r2SCAN gives decohesion at a (111) layer of manganese atoms substituting for copper in Cu [Fm$\bar{3}$m] (6.03 Mn per nm² or 1 per 3 primitive cells of the plane, neutral cell, cut between atomic planes 2.06 Å apart) (remark: not checked against measurements) a relaxed work of separation W$_{sep}$ (both surfaces combined) of 3.02 J m-2.
transition-state theory on RPBE with r2SCAN+rVV10's prefactor gives a single Cu adatom on Al(111) with Ag in a quarter of its top layer (remark: not checked against measurements; the added element's arrangement is assumed; the prefactor is assumed, and may be tenfold off) a per-path rate constant for adatom exchange with a surface atom at 25 °C of 74000 s⁻¹, a per-path rate constant for adatom exchange with a surface atom at 100 °C of 2.4e+06 s⁻¹, a per-path rate constant for adatom exchange with a surface atom at 250 °C of 1.3e+08 s⁻¹ and a per-path rate constant for adatom exchange with a surface atom at 400 °C of 1.2e+09 s⁻¹.
HSE06 predicts that Al on the Ga site adjacent to Zn on the Ga site in alpha-GaN (charge 0, spin 1/2, about C1 symmetry, nucleus: Ga with 4 N at 1.93 to 1.96 Å, 1.95 Å from the atom with the most spin, the highest in isotropic coupling's size of 3 such) (remark: the isotropic part lacks core polarization) has a ⁶⁹Ga principal hyperfine coupling constant (smallest in magnitude) of -86.9 MHz, a ⁶⁹Ga principal hyperfine coupling constant (second largest in magnitude) of -91.2 MHz and a ⁶⁹Ga A-tensor eigenvalue of largest magnitude of -91.6 MHz.
r2SCAN+rVV10 predicts that a gain peak (mostly the umbrella of CH3 bonded to Si) in the infrared difference spectrum (after less before, reacting groups only, field normal to the surface, 20 cm-1 line width) of the step O-H* + SiMe3(NC4H8) → O-SiMe2(NC4H8)* + CH4 on α-cristobalite SiO2(101) with 4.9 single silanols per nm² (1.6 nm² cell) (remark: such values missed their lab check in r2SCAN+rVV10; the product may have lower forms) has a harmonic frequency of 1270 cm-1.
RPBE on r2SCAN geometries predicts that Ag_Ti in a-Ti$_{42}$C$_{17}$N$_{41}$ (mean over sites) (remark: not checked against measurements; a learned potential made the glass; some hops differ from the host atom's; only 1 site gave a value; sites were chosen for an easy hop of the host's atom) has an E$_{bind}$ to an adjacent Ti vacancy (> 0 for attraction) of 0.93 eV.
r2SCAN+rVV10 gives a single Pt atom adsorbed on W(110) at a biaxial strain of −1.5% a distance to the closest W atom at the energetically most favorable site of 2.52 Å, an adsorption height at the most stable site, measured from the clean surface's topmost atom of 1.93 Å, a Bader charge in the most favourable adsorption site of -0.78 e and a magnitude of the adatom's Hirshfeld magnetic moment (spin only) at the lowest-energy site of 0.00 μ_B.
rev-vdW-DF2//r2SCAN+rVV10 gives the reaction Al* + F* + SiBr4(g) → AlBr* + SiFBr3(g) at a top Al atom (originally bonded to 3 F and 3 O) on fluorinated α-Al$_{2}$O$_{3}$(0001) with 10.2 F/nm² (in a rebuilt form of the surface, 1.37 nm² cell) (remark: not checked against measurements; the surface has many rebuilt forms, and lower ones may exist) a reaction energy for uptake of the ligand of -0.50 eV.
r2SCAN+rVV10 predicts that an isolated TiO$_{2}$(110) slab of 12 cation layers cleaved from bulk anatase (I41/amd) (with 3 H2O taken up on each face per 25 Å² cell) (remark: not checked against measurements; some molecules are loosely bound and turn easily; sensitive to the arrangement of H) has a mean cation–O bond length for 2-coordinate O on the lower-vacuum-level side of 1.86 Å, a mean Bader charge on O atoms coordinated by 2 cations on the lower-vacuum-level face of -1.11 e, a mean bond distance of OH attached to 1 cation on the side with the lower vacuum level of 1.94 Å, an average Bader charge q(OH) at sites with 1 nearest-neighbour cation on the face of lower vacuum level of -0.62 e, a mean bond length of OH with 2 nearest-neighbour cations at the face of lower vacuum energy of 2.03 Å and an average Bader charge q(OH) at sites with 2 nearest-neighbour cations on the face of lower vacuum level of -0.62 e.
harmonic transition-state theory on r2SCAN+rVV10//rev-vdW-DF2 gives CO decomposition (CO* → C* + O*) on Co/Si-terminated CoSi(100) predosed with 3.4 CO per nm² (1.17 nm² cell) (remark: the same calculation in rev-vdW-DF2 missed its lab check on clean surfaces' barriers; the energy of spin polarization is rev-vdW-DF2's; the slab's lower magnetic state isn't used) a log10 of the forward rate constant in s⁻¹ at 200 °C of -16.9, a log10 of the forward rate constant in s⁻¹ at 300 °C of -11.9, a log10 of the forward rate constant in s⁻¹ at 400 °C of -8.3 and a log10 of the reactive uptake coefficient at 300 °C, excluding site blocking by the layer of -8.2.
HSE06 gives Sn on the Hf site adjacent to the Cu interstitial in baddeleyite-type HfO$_{2}$ (in its lowest form at each charge) (remark: not checked against measurements) a relaxation volume (charge state +2, electron reservoir at the VBM) of 7.1 Å^3 and an Ω$_{rel}$ for q = +2 with E$_{F}$ at the conduction-band minimum of 7.3 Å^3.
RPBE//r2SCAN+rVV10 predicts that the removal of one surface atom as SiBr4(g) on hexagonal 4H-SiC(11$\bar{2}$0), initially bare, with Br adsorbed at 7.5 per nm² (1.07 nm² cell) (remark: not checked against measurements; an upper bound) has an energy required for removal at the least strongly held site found, any ligands being taken from the surface of 0.16 eV.
HISS predicts that a near-interface V_Ga at SiO$_{2}$/GaN(1$\bar{1}$00) (4.3 Å into the GaN from interface 2, at a site bonded to 4 N, Fermi level at the VBM of GaN, against α-Ga) (remark: one site in one model; the defect moves or rebonds away from this site; not converged with the cell's size; a hybrid's energy for a metal is a doubtful reference; not checked against measurements) has a ΔH$_{f}$ (q = +4) of 4.01 eV, a ΔH$_{f}$ (q = +3) of 4.42 eV and a ΔH$_{f}$ (q = +2) of 5.99 eV.